Fe3YB4O12 [R32] (at p = 16 GPa) was studied in HSE06, where its maximum local spin moment equals 4.272 Bohr magnetons.
Within GAM, Fe2NiPdTe8 [C2/m] is found to have a DOS near EF (about ±0.4 eV) of 0.749 states/eV per atom, a spin polarization near EF of -35.60 % and a maximum local spin moment of 1.513 Bohr magnetons.
Pb3MgS4 [C2/m] (ε_biax = +1% in the (001) plane) was studied in PBEsol, where its CBM effective mass equals 0.24 mₑ.
full-Heusler SnNi2Hf [Fm-3m] was studied in LDA, where its compression modulus equals 185 GPa.
Pd3PtNb2 [Pmm2] was studied in r2SCAN-L, where its DOS near EF (about ±0.2 eV) equals 0.624 states/eV per atom.
Within r2SCAN, Pt4Rh3 [Immm] (ε_[001] = +2.4%, uniaxial) is found to have a longest Rh bond length in the first coordination shell of 2.874 angstrom and an average transverse strain of -0.835 %.
C6FI2N3O6 [C2] (at p = 1 GPa) was studied in rVV10, where its volume equals 14.9 Å^3/atom.
Pd6LaSb [P4/mmm] was studied in OFR2, where its volume equals 17.0 Å^3/atom.
PdPtFe6 [Fm-3m] (ε_[001] = +1.5%, uniaxial) was studied in mBEEF, where its magnetization M equals 2.30 Bohr magnetons per atom.
Cu2CaCs2S4 [C2/m] was studied in r2SCAN, where its formation energy equals -1.13 eV per atom.
Within r2SCAN, Al4BAs5 [I-4m2] (on the lattice of Al4BP5) is found to have a directionally averaged hole effective mass (harmonic mean) of 0.292 mₑ.
Within HSE06, Cs3SbO4 [Imm2] (remark: doubtful) is found to have a directionally averaged hole effective mass (harmonic mean) of 3.979 mₑ.
BaKTeF [P4/nmm] was studied in PBEsol, where its formation energy equals -2.18 eV per atom.
AlCuMg2Se4 [I-42m] was studied in PBEsol, where its total (electronic + ionic) dielectric constant equals 8.5.
Within HSE06, RbSbSeTe [R3m] is found to have a volume of 33.9 Å^3/atom.
Within r2SCAN, AlGaHgSe3Te [P1] is found to have a compression modulus of 36 GPa.
Within LDA, IrCr5 [P4/mmm] (remark: doubtful: the smearing may have much effect on the result) is found to have a magnetization M of 0.00 Bohr magnetons per atom.
Within TM, SnCoPt [C2/m] (remark: doubtful: it includes the strain energy of another functional's geometry) is found to have a formation energy of -0.23 eV per atom.
NbRb3Te4 [I-43m] was studied in DSH, where its calculated smallest valence-to-conduction band gap at the same k-point equals 2.497 eV.
Within PBEsol, K5CsP2 [P3m1] (at the lattice parameters of RbK5P2) (remark: doubtful: the gap is so narrow that the bands may be inverted) is found to have a CBM effective mass of 0.15 mₑ.
Within HSE06+D3, C6H10N4O [P-1] is found to have a longest N bond length in the first coordination shell of 1.163 angstrom.
Cd4BeMgSe6 [P3m1] was studied in SCAN+rVV10, where its directionally averaged hole effective mass (harmonic mean) equals 0.331 mₑ.
Zr2VTe4 [P-1] was studied in HSE06, where its calculated band gap equals 0.00 eV.
C4H5BrClN3 [P-1] was studied in rVV10 (remark: doubtful), where its CBM effective mass equals 4.08 mₑ.
Within HSE06, HgMg3TeSe3 [R3m] is found to have a calculated band gap of 1.98 eV.
In2Au3PdCa2 [P3m1] was studied in PBEsol, where its C33 equals 116.9 GPa, its C44 equals 28.64 GPa, its Poisson's ratio νH in the Hill approximation equals 0.342, its polycrystalline P-wave velocity equals 3.517 km/s, its isotropic aggregate VS equals 1.725 km/s and its Debye temperature from elastic constants equals 208.3 K.
AlInCu2O4 [P2/m] (at p = 4.5 GPa) was studied in PBEsol, where its calculated smallest valence-to-conduction band gap at the same k-point equals 1.266 eV.
Cd2Ba2Sb2O [I4/mmm] was studied in SevenNet-l3i5 (machine-learned potential), where its compression modulus equals 36 GPa.
Within HSE06, rutile-type IrO2 is found to have a DOS near EF (about ±0.2 eV) of 0.374 states/eV per atom.
Within SCAN, AuCuNiSr [Pm] is found to have a DOS near EF (about ±0.2 eV) of 0.467 states/eV per atom.
Within r2SCAN, CdB2O4 [I4/m] (ε_[001] = -1.2%, uniaxial) is found to have a calculated smallest valence-to-conduction band gap at the same k-point of 4.100 eV.
Ni4Y3Si4 [Immm] was studied in PBEsol, where its lowest zone-centre optic mode frequency (negative when imaginary) equals 101.0 cm⁻¹.